DFT results

compound & case & functional & remark & quadrupole coupling C_Q of ⁷¹Ga [MHz] & field-gradient asymmetry η \\
\hline
amorphous InGaZnO4 & Ga atom (bonded to 4 O; to 5 O without the defect; 2.92 Å from the defect) at an O vacancy holding one H (charge -1; as H on metal; the missing O was bonded to 1 Ga and 3 Zn; nearest metals Zn at 1.8 Å, Zn at 1.9 Å, Zn at 2.0 Å, Ga at 3.0 Å and In at 3.3 Å) & r2SCAN & such values missed their lab check; a learned potential made the glass; it may ionize in a larger cell; metals trap two of the electrons, and in HSE06 such forms are almost never as stable as charge +1 & -24.4 & 0.78 \\